Simulation summary

Q: What does r2SCAN give for an O atom (bonded to 1 Ga and 2 Zn; 3.23 Å from the defect) at an O vacancy (charge +2; the missing O was bonded to 1 In, 1 Ga and 1 Zn; nearest metals Ga at 1.8 Å, Zn at 1.8 Å, In at 2.2 Å, Zn at 2.8 Å and Zn at 3.3 Å) in amorphous InGaZnO4 of low density (5.53 g/cm³) (remark: such values missed their lab check; a learned potential made the glass)?
A: The electric quadrupole coupling constant C_Q of the O-17 nucleus is 4.54 MHz and the quadrupolar asymmetry parameter ηQ is 0.70.

Q: What does HSE06 on r2SCAN geometries give for an O atom (bonded to 1 In and 2 Ga at 1.79 to 2.30 Å) in amorphous oxide with a metal composition of In:Ga:Zn = 1:3:2 (quenched sample no. 7, free of defects) (remark: such values missed their lab check; a learned potential made the glass)?
A: The electric quadrupole coupling constant C_Q of the O-17 nucleus is 5.92 MHz.